r2SCAN molecular dynamics gives the recoil ejection of HfF from the surface of amorphous HfO2 surface with 6.7 nm⁻² OH, modified by OH→F replacement at 5.0 nm⁻² (outward-normal kick to the whole HfF group incl. shared ligands, 5 Hf-O and 1 F-Hf bonds to the surface, Hf 4.36 Å below the highest atom, 1.19 nm² cell, 0 K, one trajectory, 26.71 eV recoil, departing fragment = kicked atoms plus ligands that stayed on them, minus any that broke away) (remark: may be off, as the trajectory didn't conserve energy well; a learned potential made the glass) a magnetic moment within the departing fragment's atomic spheres (at 94.3 fs) of 0.00 μB, a magnetic moment within the departing fragment's atomic spheres (at 112.3 fs) of 0.00 μB, a magnetic moment within the departing fragment's atomic spheres (at 136.3 fs) of 0.00 μB, a magnetic moment within the departing fragment's atomic spheres (at 157.3 fs) of 0.00 μB, a magnetic moment within the departing fragment's atomic spheres (at 181.3 fs) of 0.00 μB and a magnetic moment within the departing fragment's atomic spheres (at 211.3 fs) of 0.00 μB.